Computed values

Within DFT-r2SCAN, GaNi2Ti2 (P4/mbm) is found to have an E_f of -0.51 eV/atom.